{"compound": "Ba3NpZr2O9", "space_group": "P-3m1", "method": "r²SCAN+U", "largest local spin moment inside an integration sphere [μ_B]": 2.57}
{"compound": "MnRhSn4", "space_group": "I422", "method": "r²SCAN", "largest local spin moment inside an integration sphere [μ_B]": 3.51}
{"compound": "VRhPdAu", "space_group": "P4mm", "method": "r²SCAN", "largest local spin moment inside an integration sphere [μ_B]": 1.07}
{"compound": "TaMnRu2", "space_group": "Fm-3m", "method": "r²SCAN", "largest local spin moment inside an integration sphere [μ_B]": 3.83}